DFT results

TiSi<sub>2</sub>O<sub>6</sub> in the amorphous state, one NH3 molecule, at one cell's bottleneck, in a ring of 5 Ti, 7 Si and 12 O atoms, centred 1.95 Å from the nearest atom of the undisturbed glass, closest contact H to O 2.20 Å, at the transition state / r2SCAN+rVV10 (remark: a learned potential made the glass; a lower path may be missing) / highest harmonic vibrational wavenumber of the guest in the rigid glass 3550 cm-1 / 2nd highest harmonic frequency from the guest-only partial Hessian 3530 cm-1 / harmonic vibrational frequency of the guest's 3rd highest mode with the glass atoms frozen 3440 cm-1 / harmonic vibrational frequency of the guest's 4th highest mode with the glass atoms frozen 1650 cm-1 / harmonic vibrational frequency of the guest's 5th highest mode with the glass atoms frozen 1610 cm-1 / harmonic vibrational frequency of the guest's 6th highest mode with the glass atoms frozen 1210 cm-1
Ta<sub>3</sub>N<sub>5</sub> in the amorphous state, one N2 molecule, solute at rest in its lowest-energy site in one amorphous cell, centred 1.84 Å from the nearest atom of the solute-free host, minimum solute–host separation r(N–N) = 2.31 Å / r2SCAN+rVV10 (remark: a learned potential made the glass; bonds of the glass change; for the intact gas, which may also react with the glass) / highest harmonic vibrational wavenumber of the guest in the rigid glass 2420 cm-1 / 2nd highest harmonic frequency from the guest-only partial Hessian 350 cm-1 / harmonic vibrational frequency of the guest's 3rd highest mode with the glass atoms frozen 290 cm-1 / harmonic vibrational frequency of the guest's 4th highest mode with the glass atoms frozen 250 cm-1 / harmonic vibrational frequency of the guest's 5th highest mode with the glass atoms frozen 200 cm-1 / harmonic vibrational frequency of the guest's 6th highest mode with the glass atoms frozen 120 cm-1
amorphous TiO2, one triplet O2 molecule, at one cell's lowest site, centred 2 Å from the nearest atom of the undisturbed glass, closest contact O to O 2.34 Å, at rest / r2SCAN+rVV10 (remark: a learned potential made the glass; the search can miss sites where the gas takes an electron or reacts) / highest harmonic vibrational wavenumber of the guest in the rigid glass 1600 cm-1 / 2nd highest harmonic frequency from the guest-only partial Hessian 340 cm-1 / harmonic vibrational frequency of the guest's 3rd highest mode with the glass atoms frozen 250 cm-1 / harmonic vibrational frequency of the guest's 4th highest mode with the glass atoms frozen 150 cm-1 / harmonic vibrational frequency of the guest's 5th highest mode with the glass atoms frozen 100 cm-1 / harmonic vibrational frequency of the guest's 6th highest mode with the glass atoms frozen 80 cm-1
LaAlO<sub>3</sub> in the amorphous state, one He atom, at rest in the deepest energy well of a single cell, centered 2.5 Å from the closest atom of the undisturbed matrix, with a closest contact of 2.53 Å between He and O / r2SCAN+rVV10 (remark: a learned potential made the glass) / highest harmonic vibrational wavenumber of the guest in the rigid glass 350 cm-1 / 2nd highest harmonic frequency from the guest-only partial Hessian 300 cm-1 / harmonic vibrational frequency of the guest's 3rd highest mode with the glass atoms frozen 250 cm-1
amorphous Sc2O3, one N2 molecule, at one cell's lowest site, centred 0.87 Å from the nearest atom of the undisturbed glass, closest contact N to Sc 2.30 Å, at rest / r2SCAN+rVV10 (remark: a learned potential made the glass; bonds of the glass change; for the intact gas, which may also react with the glass) / highest harmonic vibrational wavenumber of the guest in the rigid glass 2430 cm-1 / 2nd highest harmonic frequency from the guest-only partial Hessian 370 cm-1 / harmonic vibrational frequency of the guest's 3rd highest mode with the glass atoms frozen 330 cm-1 / harmonic vibrational frequency of the guest's 4th highest mode with the glass atoms frozen 280 cm-1 / harmonic vibrational frequency of the guest's 5th highest mode with the glass atoms frozen 240 cm-1 / harmonic vibrational frequency of the guest's 6th highest mode with the glass atoms frozen 170 cm-1
La<sub>2</sub>O<sub>3</sub> in the amorphous state, one He atom, at rest in the deepest energy well of a single cell, centered 2.8 Å from the closest atom of the undisturbed matrix, with a closest contact of 2.82 Å between He and La / r2SCAN+rVV10 (remark: a learned potential made the glass) / highest harmonic vibrational wavenumber of the guest in the rigid glass 250 cm-1 / 2nd highest harmonic frequency from the guest-only partial Hessian 140 cm-1